Calculated properties

With DFT-r2SCAN, we obtain for NaSi17 in Fd-3m an interband ε2 (3 eV) of 8.7 and an interband ε2 (5 eV) of 18. Calculations on YScRh in Pnma with DFT-r2SCAN yield a bulk modulus of 81 GPa.